First-principles data

| formula | space group | theory | result |
|---|---|---|---|
| IrGa2 | Cmcm | DFT (r2SCAN) | shortest Ir–Ga bond length 2.46 Å |
| orthorhombic CuPdO2 | Pmna | DFT (r2SCAN) | shortest Cu–O bond length 1.95 Å; shortest Pd–O bond length 2.02 Å |
| VCrC | Fdd2 | DFT (r2SCAN) | shortest Cr–C bond length 1.97 Å; shortest V–C bond length 1.98 Å |
| trigonal K3Cu2ZnF9 | P-3m1 | DFT (r2SCAN) | shortest Cu–F bond length 2.00 Å; shortest Zn–F bond length 2.02 Å; shortest K–F bond length 2.84 Å |
| triclinic C6H13NO3 | P-1 | r2SCAN+rVV10 | shortest H–N bond length 1.06 Å; shortest C–H bond length 1.09 Å; shortest C–O bond length 1.26 Å |
| orthorhombic Pt5AgP2 | Immm | DFT (r2SCAN) | shortest Pt–P bond length 2.24 Å; shortest Pt–Ag bond length 2.96 Å |
| tetragonal BaAu4Ge3 | P4/mmm | DFT (r2SCAN) | shortest Au–Ge bond length 2.63 Å; shortest Ba–Au bond length 3.48 Å |
| CaYCuTeSe2 | Cmcm | r2SCAN+rVV10 | shortest Cu–Se bond length 2.44 Å; shortest Cu–Te bond length 2.62 Å; shortest Y–Se bond length 2.85 Å; shortest Ca–Se bond length 3.01 Å |
| rhombohedral Sn4Bi3 | R-3m | r2SCAN+rVV10 | shortest Sn–Bi bond length 3.08 Å |
| triclinic C9H10N4O4 | P-1 | r2SCAN+rVV10 | shortest H–N bond length 1.02 Å; shortest C–H bond length 1.08 Å; shortest O–N bond length 1.22 Å; shortest C–N bond length 1.29 Å |
| monoclinic KGeH3 | P2_1/m | DFT (r2SCAN) | shortest Ge–H bond length 1.59 Å; shortest K–H bond length 2.84 Å |
| monoclinic C8H5NO8U | C2/c | r2SCAN+rVV10 | shortest N–H bond length 1.03 Å; shortest H–C bond length 1.08 Å; shortest C–O bond length 1.25 Å; first-neighbor distance r(C–C) 1.38 Å; shortest U–O bond length 1.78 Å |